{"compound": "monoclinic indium gallium zinc oxide", "space_group": "P2/m, no. 10", "system": "fluorine interstitial, Ga and Zn ordered in rows, charge 0, spin 1/2, about Cs symmetry, nucleus: O with 1 Ga at 1.90 Å and 2 Zn at 1.99 Å, 2.22 Å from the atom with the most spin", "method": "HSE06", "¹⁷O Fermi contact term [MHz]": -66.0, "electron–nuclear dipolar coupling constant T for ¹⁷O (A∥ = A_iso + 2T) [MHz]": -66.7, "CQ(¹⁷O) [MHz]": -5.20, "EFG asymmetry (Vxx − Vyy)/Vzz": 0.12, "net spin within the atom's Voronoi cell [electrons]": 0.400, "l = 0 projected spin population in the atom's PAW sphere [electrons]": 0.011}
{"compound": "α-cristobalite SiO2(101) with 4.9 single silanols per nm²", "system": "O atom (in C6H17HfN2O2; bonded to O and Hf) of the adsorbed product of the step O-Hf(NEtMe)3* + H2O2 → O-Hf(NEtMe)2(OOH)* + HNEtMe (earlier: Hf(NEtMe)4 binds at O-H and loses NEtMe as HNEtMe), coverage 0.61 per nm²", "method": "r2SCAN ΔSCF on r2SCAN+rVV10 geometries", "remark": "not checked against measurements; the product may have lower forms; less sure, as electrons probably drifted into a level that the hole pulls down", "O 1s XPS chemical shift vs. O bonded to both H and O in the free H2O2 molecule [eV]": -3.35, "final-state (screening) part of the O 1s shift (relative to O bonded to H and O in gaseous H2O2) [eV]": -2.62}